{"formula": "amorphous HfO2 with 6.7 F/nm²", "case": "reaction Hf(C2H5)2* + 2 F* → Hf vacancy + HfF2(C2H5)2(g) at a top Hf atom (originally bonded to 5 F and 1 O), 1.19 nm² cell", "xc": "HSE06-D3(BJ)//r2SCAN+rVV10", "remark": "not checked against measurements; a state may be metastable; one patch of a glass that a learned potential made; the surface is metastable, as it has a lower form", "desorption energy (E_des) of the etch product [eV]": 3.85}
{"formula": "fluorinated (-111) facet of m-ZrO2 carrying 18.0 F per square nanometre", "case": "reaction ZrI* + 3 F* → Zr vacancy + ZrF3I(g) at a top Zr atom (originally bonded to already come out onto the surface, 6.4 Å from its site, and has 6 F), in a rebuilt form of the surface, 1.33 nm² cell", "xc": "RPBE//r2SCAN+rVV10", "remark": "not checked against measurements; the surface has many rebuilt forms, and lower ones may exist; the surface is metastable, as it has a lower form", "desorption energy (E_des) of the etch product [eV]": 0.76}
{"formula": "β-Ga2O3(010) slab with a fluorinated surface holding 11.6 F per nm²", "case": "reaction Ga(OH)* + 2 F* → Ga vacancy + GaF2(OH)(g) at a top Ga atom (originally bonded to 3 F and 2 O), 1.37 nm² cell", "xc": "ωB97M-V//r2SCAN+rVV10", "remark": "not checked against measurements; the surface is metastable, as it has a lower form", "desorption energy (E_des) of the etch product [eV]": 5.17}
{"formula": "adsorbate-free amorphous Al2O3", "case": "reaction AlCl3(NH3)2* + 3 H* (on O) → Al vacancy holding 3 H + AlCl3(NH3)2(g) at a top Al atom (originally bonded to 3 O), 1.11 nm² cell", "xc": "RPBE//r2SCAN+rVV10", "remark": "not checked against measurements; one patch of a glass that a learned potential made", "desorption energy (E_des) of the etch product [eV]": 1.09}